Computed values

CaRhAu [Imma] by hybrid DFT (HSE06) -> computed VBM–CBM gap 0.00 eV
YPuTe2 [R-3m, No. 166] by hybrid DFT (HSE06) -> computed VBM–CBM gap 0.00 eV